Crystal & System & Functional & Result \\
\hline
gaseous As(NH2)2 & name: diamidoarsenic & ωB97X-D3(BJ) & As–N distance (center to ligand) 1.841 Å; bond angle ∠(N–As–N) 92 degrees \\
gaseous As(NMe2)2 & - & PBE0-D3(BJ) & distance from the central As to the ligand N atom 1.838 Å; q_IAO of the central As 0.49 e; atoms-in-molecules (AIM) charge of the central As atom 0.93 e \\